Calculations on the (110) surface of Ir8Co in I4/mmm (11.4 Å film) with DFT (r2SCAN) yield a density of states within about 0.2 eV of the Fermi energy of 1.077 states/eV per atom.

With DFT (PBEsol), we obtain for the (001) surface of WIr8 in I4/mmm (7.7 Å film) a work function of 5.5 eV.

Calculations on a neutral Zn vacancy in MgSn2ZnO4 in Pm (32-atom cell) with RS-DDH yield a theoretical largest spacing between adjacent energy levels near the Fermi level of 1.217 eV and a theoretical E_LUMO − E_HOMO of 0.901 eV.

Calculations on the neutral nickel vacancy (V_Ni) (next to 4 Cu and 8 Ni) in Ni3Cu4 in I4/mmm (supercell of 35 atoms) with DFT (PBEsol) yield a density of states within about 0.4 eV of the Fermi energy of 0.980 states/eV per atom and a largest single-site spin moment (m_max) of 0.429 μ_B.

Calculations on an indium-for-titanium substitution (In_Ti) (site 3 of 3) in PbTi3O7 in P21/m (1 of 12 replaced) with DFT (r2SCAN) yield a substitution energy E_sub of 6.5 eV.

With DFT (r2SCAN), we obtain for a (100)-oriented surface of YPd2Ga in Pnma (7.3 Å slab) a mean distance to the closest neighbouring atom of 2.612 angstrom, a z_max − z_min of the slab's atomic positions of 6.072 angstrom and a shortest interatomic distance of 2.484 angstrom.

Calculations on Ag3ICl2Br6 in C2/m with PBEsol+D3 yield a harmonic average of the effective mass of holes over crystal directions of 1.071 m₀.

Calculations on a (110)-oriented surface of PdNiSb in F-43m (4.1 Å slab) with WC yield a work function of 4.6 eV.